Simulation summary

PET-OMAD-S (machine-learned potential) gives GaIn₂Sb₃ (P3m1, trigonal) a compression modulus of 43 GPa.
MACE-MPA-0 (machine-learned potential) predicts that Sn₄AgAu₃ (Pmma, orthorhombic) has a compression modulus of 66 GPa.